First-principles data

* NiRh2O6 (P42/mnm): DFT-r2SCAN bulk elastic modulus 233 GPa
* monoclinic As16Ba7CrFe8O44 (Pm, no. 6): r2SCAN+U bulk elastic modulus 64 GPa
* tetragonal ITe4Y4 (I4/m, no. 87): DFT-r2SCAN bulk elastic modulus 44 GPa
* CsAsSe2 (P21/c): DFT-r2SCAN bulk elastic modulus 13 GPa
* PdRhTe2 (P-3m1): DFT-r2SCAN bulk elastic modulus 115 GPa
* tetragonal LiNiSi (P4/nmm, no. 129): DFT-r2SCAN bulk elastic modulus 54 GPa
* hexagonal Pd2PtSb3 (P6_322, no. 182): DFT-r2SCAN bulk elastic modulus 122 GPa
* β-Mo2NdO8Rb: DFT-r2SCAN bulk elastic modulus 32 GPa
* monoclinic AgAlBeMgTe4 (Pc, no. 7): r2SCAN+rVV10 bulk elastic modulus 49 GPa
* monoclinic Cu3O4 (P2_1/c, no. 14): r2SCAN+U+rVV10 bulk elastic modulus 150 GPa
* monoclinic GaRu3 (C2/m, no. 12): DFT (LDA) bulk elastic modulus 292 GPa
* orthorhombic GeSn2Y3Zr2 (Cmcm, no. 63): DFT-r2SCAN bulk elastic modulus 86 GPa
* trigonal As4Be4MgSr (P-3m1, no. 164): DFT-r2SCAN bulk elastic modulus 76 GPa
* trigonal Ir2O6Sr (P-31m, no. 162): DFT-r2SCAN bulk elastic modulus 105 GPa
* K2Ba3Mg2H12 (R-3m): DFT-r2SCAN bulk elastic modulus 29 GPa
* orthorhombic LaO3V (Pnma, no. 62): DFT-r2SCAN bulk elastic modulus 178 GPa
* hexagonal AlLa3S7Zn (P6_3, no. 173): r2SCAN+rVV10 bulk elastic modulus 64 GPa
* Sr3IrO6 (R-3): r2SCAN+rVV10 bulk elastic modulus 103 GPa
* CaGe3 (Cmcm): DFT-r2SCAN bulk elastic modulus 57 GPa
* triclinic Ag23F48InKNi7 (P-1, no. 2): r2SCAN+U bulk elastic modulus 69 GPa
* tetragonal O4Pb2Th (I4/mmm, no. 139): r2SCAN+rVV10 bulk elastic modulus 53 GPa
* orthorhombic CrLiO4Si (Pnma, no. 62): r2SCAN+U bulk elastic modulus 142 GPa
* Co3NiSi4 (P1): DFT-r2SCAN bulk elastic modulus 224 GPa
* monoclinic PbS6Sc2Zr (C2/m, no. 12): r2SCAN+rVV10 bulk elastic modulus 49 GPa
* MnAs2O4 (P21/c): r2SCAN+U+rVV10 bulk elastic modulus 32 GPa
* hexagonal C3Hf2W (P6_3/mmc, no. 194): DFT-r2SCAN bulk elastic modulus 295 GPa
* monoclinic As8Pd3Pt (P2_1/c, no. 14): r2SCAN+rVV10 bulk elastic modulus 135 GPa
* orthorhombic CoFeHf (Imma, no. 74): DFT-r2SCAN bulk elastic modulus 167 GPa
* tetragonal Ca3Co8Ge8KNa (I4mm, no. 107): r2SCAN+rVV10 bulk elastic modulus 47 GPa
* monoclinic Be3Cu2Ni4Si3 (P2_1, no. 4): DFT-r2SCAN bulk elastic modulus 187 GPa
* Li2HfTe3 (C2/m): r2SCAN+rVV10 bulk elastic modulus 35 GPa
* tetragonal N2Ni6SnZn (P4/mmm, no. 123): DFT-r2SCAN bulk elastic modulus 207 GPa